{"formula": "thiospinel MgCr2S4", "case": "Pd-for-Cr substitution (Pd_Cr), 25% Pd", "xc": "r²SCAN", "remark": "doubtful: the moment doesn't fit the electron count, so bands are partly filled on this k-mesh", "net spin magnetic moment per cell [μB]": 8.11, "largest atomic spin magnetic moment [μB]": 3.012}
{"formula": "zinc-blende ZnS", "case": "neutral Zn on the S site (Zn_S), 32-atom cell", "xc": "PBEsol", "remark": "doubtful", "net spin magnetic moment per cell [μB]": 2}
{"formula": "wurtzite GaN", "case": "neutral interstitial F atom (F_i), 36-atom cell", "xc": "LDA", "remark": "doubtful", "net spin magnetic moment per cell [μB]": 0.000, "largest atomic spin magnetic moment [μB]": 0.000}
{"formula": "Ba2PCl", "sg": "R-3m, no. 166", "case": "O-for-Cl substitution (O_Cl), 25% O", "xc": "PBE", "net spin magnetic moment per cell [μB]": 1, "largest atomic spin magnetic moment [μB]": 0.215}
{"formula": "NaLiTa2O6", "sg": "R3", "case": "neutral Li vacancy, 40-atom cell", "xc": "PBEsol", "net spin magnetic moment per cell [μB]": 0.993, "largest atomic spin magnetic moment [μB]": 0.072}
{"formula": "B1 RbBr", "case": "neutral interstitial H atom (H_i), 32-atom cell", "xc": "PW91", "net spin magnetic moment per cell [μB]": 1, "largest atomic spin magnetic moment [μB]": 0.655}
{"formula": "ordered Al0.5Ga0.5N", "sg": "R-3m, no. 166", "case": "neutral Ga vacancy defect (Vac_Ga), 28-atom cell", "xc": "r²SCAN+rVV10", "remark": "doubtful: the moment doesn't fit the electron count, so bands are partly filled on this k-mesh", "net spin magnetic moment per cell [μB]": 0.577, "largest atomic spin magnetic moment [μB]": 0.039}
{"formula": "ordered Mg0.5Zn0.5Se", "sg": "P3m1, no. 156", "case": "In-for-Zn substitution (In_Zn), 1 in 9", "xc": "PBE0@PBE", "remark": "doubtful", "net spin magnetic moment per cell [μB]": 1}